{"formula": "rock-salt MgO", "case": "(001) film clamped to the lattice of TiN, space group I4/mmm, pseudocubic axes a ≤ b", "xc": "LDA", "remark": "the same calculation in PBEsol on the r2SCAN+rVV10 structure missed its lab check; functionals give different space groups", "ε_∞ along a": 3.11, "ε^∞_bb": 3.11, "ε_∞ (E ∥ c)": 3.10}
{"formula": "perovskite SrTiO3:Ba (1 Ba_Sr per 4 f.u.)", "case": "(111) film at 0% biaxial strain, space group Pm, pseudocubic axes a ≤ b ≤ c", "xc": "GGA-PBEsol", "remark": "the same calculation in PBEsol on the r2SCAN+rVV10 structure missed its lab check; for one orientation of the dopants", "ε_∞ along a": 6.17, "ε^∞_bb": 6.09, "ε_∞ (E ∥ c)": 6.09}
{"formula": "(100)-oriented TiO2/GeO2 superlattice in the rutile structure", "case": "alternating 7 and 1 cation planes, zero stress, space group P2/m, ideal rutile axes", "xc": "GGA-PBEsol", "remark": "the same calculation in PBEsol on the r2SCAN+rVV10 structure missed its lab check", "ε_∞ along a": 6.80, "ε^∞_bb": 6.86, "ε_∞ (E ∥ c)": 8.35}
{"formula": "perovskite CaTiO3", "case": "stress-free, space group Pnma, pseudocubic axes a ≤ b ≤ c", "xc": "r²SCAN+rVV10", "remark": "not checked against measurements; from finite fields, so perhaps 2-3% low", "ε_∞ along a": 5.57, "ε^∞_bb": 5.61, "ε_∞ (E ∥ c)": 5.61}
{"formula": "rutile TiO2 with 1 Sr for Ti and 1 O vacancy in 16 formula units", "case": "lowest arrangement found, stress-free, space group Cm, the ideal rutile cell's axes a ≤ b", "xc": "GGA-PBEsol", "remark": "the same calculation in PBEsol on the r2SCAN+rVV10 structure missed its lab check; the rutile cell is partly reconstructed; the rutile cell can't hold a distortion that may lower it", "ε_∞ along a": 6.39, "ε^∞_bb": 6.39, "ε_∞ (E ∥ c)": 7.62}
{"formula": "Ruddlesden-Popper phase Ba2SnO4", "case": "zero-stress I4/mmm geometry, axes as in the high-symmetry RP parent cell, a ≤ b", "xc": "LDA", "remark": "the same calculation in PBEsol on the r2SCAN+rVV10 structure missed its lab check", "ε_∞ along a": 4.31, "ε^∞_bb": 4.31, "ε_∞ (E ∥ c)": 4.47}
{"formula": "anatase TiO2 with 1 Hf for Ti in 8 formula units", "case": "(101) film at -2% biaxial strain, space group Cm, the ideal anatase cell's axes", "xc": "GGA-PBEsol", "remark": "the same calculation in PBEsol on the r2SCAN+rVV10 structure missed its lab check", "ε_∞ along a": 6.24, "ε^∞_bb": 6.61, "ε_∞ (E ∥ c)": 5.83}
{"formula": "12-formula-unit anatase TiO2 cell containing 1 Mg_Ti and 1 oxygen vacancy (V_O)", "case": "most stable arrangement identified, P1 cell fully relaxed at 0 GPa, ideal anatase axis convention with a ≤ b", "xc": "GGA-PBEsol", "remark": "the same calculation in PBEsol on the r2SCAN+rVV10 structure missed its lab check", "ε_∞ along a": 6.17, "ε^∞_bb": 5.73, "ε_∞ (E ∥ c)": 5.67}